Cr2Te3O9 (space group P-3c1)
functional: DFT (r2SCAN)
rigidity modulus: 17 GPa
Young's modulus: 41 GPa

Zr16N17 (space group P-3m1)
functional: DFT (r2SCAN)
rigidity modulus: 112 GPa
Young's modulus: 286 GPa

Ni5AlSi (space group P4/mmm)
functional: DFT (r2SCAN)
rigidity modulus: 82 GPa
Young's modulus: 216 GPa

Lu2SeS2 (space group P3121)
functional: r²SCAN+rVV10
rigidity modulus: 32 GPa
Young's modulus: 85 GPa